Calculated properties

Formula & Symmetry & Case & Theory & Remark & Result \\
\hline
trimolybdenum silicide (Mo₃Si) & Pm3̄n & bromine interstitial (Brᵢ), most stable site, Br next to 1 Si and 3 Mo, host Si displaced off the lattice sites, Br taken from Br2 gas & r2SCAN & not checked against measurements; the small cell strains the interstitial, raising its energy & solution energy (without zero-point energy) 10.08 eV; solution energy (with zero-point energy) 10.12 eV \\
titanium carbide (TiC) & Fm3̄m & oxygen interstitial (Oᵢ), most stable site, O takes a site of C and pushes that atom out, O next to 6 Ti and 1 C, host C displaced off the lattice sites, O taken from H2O with release of H2 & RPBE on rescaled r2SCAN geometries & not checked against measurements & solution energy (without zero-point energy) 1.61 eV; solution energy (with zero-point energy from r2SCAN) 1.39 eV \\
Ni3Al & Pm-3m & interstitial Br, most stable site, Br next to 6 Ni, host Ni displaced off the lattice sites, Br taken from HBr with release of H2 & r2SCAN & not checked against measurements; run without spin, though r2SCAN would give the crystal moments; the small cell strains the interstitial, raising its energy & solution energy (without zero-point energy) 6.33 eV; solution energy (with zero-point energy) 6.36 eV \\
titanium silicon carbide (Ti₃SiC₂) & P6₃/mmc & titanium-site magnesium (MgTi), the lowest of the inequivalent sites & RPBE on r2SCAN geometries & not checked against measurements & solution energy (against bulk Mg and bulk Ti) 2.66 eV \\
trinickel silicide (Ni₃Si) & Pm3̄m & silicon-site indium (InSi) & r2SCAN & not checked against measurements & solution energy (against bulk In and bulk Si) 2.01 eV \\
Ta2C & P-3m1 & Cl trapped at a vacancy of C, Cl next to 6 Ta, including the vacancy's formation, Cl taken from HCl with release of H2, removed C referred to the pure element & r2SCAN+rVV10 on rescaled r2SCAN geometries & not checked against measurements & solution energy (without zero-point energy) 5.43 eV; solution energy (with zero-point energy from r2SCAN) 5.46 eV \\
RuAl & Pm-3m & La on Al's site, rich limits set by the pure elements or spontaneous vacancies, ignoring other compounds & PBEsol on r2SCAN geometries & not checked against measurements & solution energy (Ru-rich, La from bulk La) 1.36 eV; solution energy (Al-rich, La from bulk La) 2.61 eV \\
Al₃Ni₂ & P3̄m1 & Br bound to the Al vacancy, the lowest of the inequivalent Al sites, Br next to 5 Ni and 3 Al, including the vacancy's formation, Br taken from Br2 gas, removed Al referred to the pure element & PBEsol on rescaled r2SCAN geometries & not checked against measurements & solution energy (without zero-point energy) 2.65 eV; solution energy (with zero-point energy from r2SCAN) 2.66 eV \\
nickel disilicide (NiSi₂) & Fm3̄m & antimony interstitial (Sbᵢ) & PBEsol on r2SCAN geometries & not checked against measurements; it pushes an atom of Si off its site & solution energy (against bulk Sb) 5.54 eV \\
pentatitanium trisilicide (Ti₅Si₃) & P6₃/mcm & titanium-site iridium (IrTi), the lowest of the inequivalent sites & PBEsol on r2SCAN geometries & not checked against measurements & solution energy (against bulk Ir and bulk Ti) -0.02 eV \\
a-In₂O₃ & - & one He atom, at one cell's lowest site, centred 2.18 Å from the nearest atom of the undisturbed glass, closest contact He to O 2.28 Å & r2SCAN on r2SCAN+rVV10 geometries & not checked against measurements; a learned potential made the glass & solution energy (from the free gas, negative if bound) 0.55 eV \\
borosilicate glass with four B to 15 Si (modelled as Si30B8O72) & - & one HF molecule, at one cell's lowest site, centred 2.53 Å from the nearest atom of the undisturbed glass, closest contact H to O 1.62 Å & PBE0-D3(BJ) on r2SCAN+rVV10 geometries & not checked against measurements; the glass is a bond-switching model & solution energy (from the free gas, negative if bound) -0.48 eV \\
AlOs & Pm3̄m & aluminum-site hafnium (HfAl) & r2SCAN & not checked against measurements & solution energy (against bulk Hf and bulk Al) -0.44 eV \\
zirconium nitride (ZrN) & Fm3̄m & nitrogen-site osmium (OsN), rich limits set by the pure elements or spontaneous vacancies, ignoring other compounds & optB86b-vdW on r2SCAN geometries & not checked against measurements & solution energy (Zr-rich, Os from bulk Os) 4.63 eV; solution energy (N-rich, Os from bulk Os) 7.45 eV \\
cobalt disilicide (CoSi₂) & Fm3̄m & cobalt-site iron (FeCo), rich limits set by the pure elements or spontaneous vacancies, ignoring other compounds & RPBE on r2SCAN geometries & not checked against measurements & solution energy (Co-rich, Fe from bulk Fe) 0.66 eV; solution energy (Si-rich, Fe from bulk Fe) -0.58 eV \\
NbSi2 & P6222 & Mo on Si's site, rich limits set by the pure elements or spontaneous vacancies, ignoring other compounds & optB86b-vdW on r2SCAN geometries & not checked against measurements & solution energy (Nb-rich, Mo from bulk Mo) 1.59 eV; solution energy (Si-rich, Mo from bulk Mo) 2.38 eV \\